Calculated properties

Crystal & Symmetry & Case & Method & Remark & Result \\
\hline
Zn₂HgCdSe₄ & P1 & V_Se⁰ center (next to 1 Hg and 3 Zn), 32-atom cell & HSE06 & - & calculated largest eigenvalue gap in the neighborhood of the Fermi level 1.631 eV; calculated E_gap (HOMO-LUMO) 1.631 eV \\
MoMg₃N₄ & C2/m & (001) facet, 12.1 Å film & HSE06 & - & conduction band minimum below the vacuum level 1.70 eV \\
Bi₂AgSbTe₄ & I4/mmm & - & MACE-MPA-0 (machine-learned potential) & - & V/N 32.1 Å^3/atom \\
Mo₆Nb₅Ti & Immm & (001) facet, 20.3 Å film & r²SCAN & - & density of electronic states g(E) within roughly 0.2 eV on either side of the Fermi level 0.845 states/eV per atom \\
PtLa₂Ba & R3̄m & (112̄0) facet, 8.4 Å film & PBEsol & - & work function 2.77 eV \\
Pt₃S₂Se₂Te₂ & Cm & (010) facet, 3.8 Å film & HSE06 & - & calculated lowest direct bandgap 1.549 eV \\
AuPd₂Hf & P4/mmm & (110) facet, 4.8 Å film & PBEsol & - & work function 4.54 eV \\
A15 Mo₃Si & - & Gd_Mo center, 1 in 24 & HSE06 & - & density of electronic states g(E) within roughly 0.4 eV on either side of the Fermi level 0.393 states/eV per atom; near-EF spin polarization -0.82 %; M_tot per cell 6.929 μB; maximum local spin moment 7.004 μB \\
ordered Mg₀.₄Cd₀.₆Te & Imm2 & - & r²SCAN & - & V/N 34.6 Å^3/atom \\
enargite-type Cu₃SbS₄ & - & In_Sb center, 1 in 4 & r²SCAN & - & ΔE_sub -1.39 eV \\
Au₂RhY & I4̄m2 & - & PET-MAD-S 1.6 (machine-learned potential) & without LO-TO splitting & top zone-centre optical mode 182 cm⁻¹ \\
ScCaS₂ & R3̄m & V_Sc⁰ center, 28-atom cell, from the pure elements & r2SCAN+D3(BJ)-ATM & - & E_f 1.76 eV \\
TaTlF₆ & R3̄m & - & PBEsol & without LO-TO splitting & top zone-centre optical mode 676 cm⁻¹ \\
U2Ni2Sn & P4/mbm & - & PBEsol & - & V/N 17.9 Å^3/atom \\
IrCo2Ni & P-6m2 & (11-20) surface, 3.9 Å film & PBEsol & - & magnetic moment 1.34 μB per atom \\
Ge₅C & P3̄m1 & V_C⁰ center, 36-atom cell, Ge-rich & r²SCAN & doubtful & E_f 0.73 eV \\
ordered Pt₃Ge₁.₅Si₀.₅ & C2/m & V_Pt⁰ center (next to 3 Ge, 4 Pt and 2 Si), 30-atom cell, from the pure elements & LDA & doubtful: it includes the strain energy of another functional's geometry & E_f 1.25 eV \\
Zn₂SrF₆ & C2/m & (010) facet, 4.0 Å film & HISS & - & conduction band minimum below the vacuum level 2.30 eV \\
AlCa₃O & Pm3̄m & - & HSE06 & - & density of electronic states g(E) within roughly 0.4 eV on either side of the Fermi level 0.455 states/eV per atom; elastic constant C11 19.23 GPa; elastic constant C12 69.58 GPa; elastic constant C44 50.06 GPa \\
Al₅CuY₃ & P6̄2m & (101̄0) facet, 18.1 Å film & vdW-DF3-opt1 & - & work function 3.47 eV \\
Li2ThBr6 & P-31m & - & rVV10 & - & elastic constant C33 25.75 GPa; elastic constant C44 5.52 GPa; isotropic Poisson ratio (VRH) 0.292 \\
SrGeN₂ & P2₁/c & (001) facet, 10.5 Å film & PBEsol & - & conduction band minimum below the vacuum level 1.86 eV \\
Ga₂CoFe & P4/mmm & - & r²SCAN & - & density of electronic states g(E) within roughly 0.4 eV on either side of the Fermi level 0.740 states/eV per atom; near-EF spin polarization -40.01 %; maximum local spin moment 2.364 μB \\
AuK₂Cs₃As₂ & R3̄m & - & r²SCAN & doubtful & reciprocal of the direction-averaged inverse hole effective mass 1.099 m₀ \\